CaSiTeO6 (P312), (11-20) surface, ending in O over O and O, from the bulk band edges; HSE06 hybrid DFT; VBM depth below vacuum: 9.1 eV
MgGa2SiAs4 (I-42m), Si vacancy; r2SCAN with HSE06 band edges (remark: further charges may be stable); (2+/0) transition level above the valence band: 0.56 eV; (2+/0) transition level below the conduction band: 0.99 eV; (0/-) acceptor level above the valence band: 1.07 eV; (0/-) acceptor level below the conduction band: 0.48 eV; (-/2-) double acceptor level above the valence band: 1.16 eV; (-/2-) double acceptor level below the conduction band: 0.39 eV
wurtzite aluminium nitride, S-Sc pair (S_N–Sc_Al); PBE0; association energy for S_N^{•} + Sc_Al^{×} → (S_N-Sc_Al)^{•} (energy cost of separating the pair): 0.02 eV; association energy for S_N^{×} + Sc_Al^{×} → (S_N-Sc_Al)^{×} (energy cost of separating the pair): 0.43 eV
ordered GaSb0.5As0.5 (I-42d), As vacancy (V_As); r2SCAN+rVV10 with HSE06 band edges; (+/-) transition level above the valence band: 0.26 eV; (+/-) transition level below the conduction band: 0.81 eV
O6 Sn1 Ti2 (P-31m), F-on-O substitution (F_O); HSE06 hybrid DFT; (+/0) donor level above the valence band: 3.47 eV; (+/0) donor level below the conduction band: 0.00 eV
Ga1 Lu5 S9 (P-1), Mn-on-Ga substitution (Mn_Ga); r2SCAN with HSE06 band edges; ZPL energy for electron capture by the 0 charge state: 1.66 eV; relaxation energy for electron capture in charge state 0: 0.53 eV; mean phonon energy ħω for electron capture at q = 0: 36 meV; lower bound on the Huang–Rhys factor S for electron capture in charge state 0: 14.9; classical ΔEb for nonradiative electron capture at charge 0: 0.60 eV; Eem (radiative e⁻ capture, initial charge 0): 1.13 eV
alpha-trizinc divanadate, neutral Zn vacancy (Vac_Zn), 4a site (0, 0, 0), Zn-rich conditions; r2SCAN meta-GGA; formation energy without structural relaxation: 7.19 eV; total moment difference (final − initial): 0.0 μB
bismuth telluride iodide (BiTeI) (P2_1/m), Te vacancy (V_Te); DD-RSH-CAM (remark: further charges may be stable); (2+/0) transition level above the valence band: 0.62 eV; (2+/0) transition level below the conduction band: 1.19 eV; (0/2-) transition level above the valence band: 1.29 eV; (0/2-) transition level below the conduction band: 0.52 eV
In1 Pd2 (Pnma), neutral Pd vacancy (V_Pd), Wyckoff 4c, x = 0.16, y = 0.25, z = 0.57, palladium-rich; r2SCAN meta-GGA; defect formation energy: 1.0 eV
MgSi0.375Ge0.625P2 (I-42d), randomly mixed alloy; r2SCAN meta-GGA; mean atomic volume: 22 Å³/atom
keithconnite (Pd20Te7), neutral Pd vacancy (V_Pd), Wyckoff 6c, x = 0, y = 0, z = 0.38, palladium-rich; r2SCAN meta-GGA; defect formation energy: 0.2 eV
ordered Sb2Se1.5S1.5 (Pmc2_1), N-on-S substitution (N_S), Wyckoff position 2b at (0.5, 0.45, 0.27), most favourable chemical potential limit for the defect; r2SCAN+rVV10 with HSE06 band edges; formation energy in the +3 charge state with the Fermi level at the valence band maximum: 1.92 eV; formation energy in the +1 charge state with the Fermi level at the valence band maximum: 2.76 eV; formation energy in the -1 charge state with the Fermi level at the valence band maximum: 3.05 eV
As3 Ca1 (P-1), (010) surface, Ca termination above 2 As; r2SCAN meta-GGA; surface energy σ: 0.4 J m-2
Pt1 Sn1 Te1 (Pca2_1), (001) surface, Te termination above Pt; r2SCAN meta-GGA; electron work function: 5.1 eV
O8 Sr1 Te3 (P4_2/m), Sr vacancy (V_Sr), at the allowed chemical potentials that minimize its formation energy; r2SCAN with HSE06 band edges (remark: further charges may be stable); formation energy in the -2 charge state with the Fermi level at the valence band maximum: 3.76 eV
Chevrel-phase SrMo6S8, isolated Zr solute atom; r2SCAN meta-GGA (remark: it replaces Mo; with a chemical potential of -0.24 eV for the replaced atom); heat of solution with respect to the pure elemental solute: -1.91 eV
Ti5Si3 (P63/mcm), (10-10) surface, ending in Si over Ti; r2SCAN meta-GGA; mean of the two principal surface stresses (tension positive): 3.2 N/m
Ca2 O8 Pt3 (R-3m), F-on-O substitution (F_O), Wyckoff position 18h (0.15, 0.85, 0.24), chemical potentials set by the host's decomposition phases; r2SCAN with HSE06 band edges; defect formation enthalpy with the Fermi energy at midgap: 2.27 eV
Bi1 O9 Ta3 (P2_1/m), Bi–Ta exchange defect, charge: 0; r2SCAN meta-GGA; swap energy ΔE_swap for two nearby atoms: 3.68 eV
Ca1 Cu1 La1 S1 Se2 (Cmcm), (010) surface, Ca termination above 2 Se; r2SCAN meta-GGA; outward relaxation of surface Ca atoms relative to the slab center: -0.75 angstrom
Cu2MgGeTe4 (I-42m), (110) surface, ending in Te over 2 Cu, from the bulk band edges; HSE06 hybrid DFT; VBM depth below vacuum: 5.7 eV
HgCdTe2 (P-4m2), (112) surface, ending in HgCdTe2 over HgCdTe2, from the bulk band edges; HSE06 hybrid DFT; VBM depth below vacuum: 5.5 eV
Li4 O5 W1 (P-1), Tb-on-Li substitution (Tb_Li), 2i site at (0.07, 0.19, 0.7), under the growth conditions most favorable for the defect; r2SCAN with HSE06 band edges (remark: further charges may be stable); defect formation enthalpy with the Fermi energy at midgap: -0.89 eV
Ba1 Ge1 S4 Si1 (P2_1/m), (10-1) surface, S termination above Ba; r2SCAN+rVV10; surface energy σ: 0.3 J m-2